Computed values

When Li2RaGeTe2Se2 (space group Fmm2, orthorhombic) is calculated with HSE06, the mixing energy relative to Li2RaGeSe4 and Li2RaGeTe4 in the I-42m structure is 14.76 meV per atom.